Calculations on the (010) surface of Ag2CuSn in P21/m (6.8 Å film) with DFT-LDA (remark: doubtful: it includes the strain energy of another functional's geometry) yield an E_surf of 1.20 J/m2.

With PET-OMAD-S (machine-learned potential), we obtain for an ordered Cd0.5Zn0.5S(11-20) slab in P3m1, #156 (film 7.9 angstroms in thickness) an E_surf of 0.35 J/m2.